DFT results

YPt8 [I4/mmm] was studied in r2SCAN, where its net moment equals 0.00 μB/atom. Within r2SCAN, Fe2Rh5Si [Pbam] is found to have a net moment of 1.23 μB/atom.